DFT results

wurtzite AlN co-doped with 12.5% Mg and 12.5% Zr on the cation sublattice, with the dopants filling adjacent basal planes one after another, stress-free, Al36Mg6Zr6N48 cell; r²SCAN+rVV10; average Born effective charge of Mg perpendicular to the c axis 1.95 e; average Born effective charge of Mg, ∥ c 1.65 e; average Born effective charge of Al perpendicular to the c axis 2.55 e; average Born effective charge of Al, ∥ c 2.83 e; average Born effective charge of Zr perpendicular to the c axis 3.98 e; average Born effective charge of Zr, ∥ c 3.36 e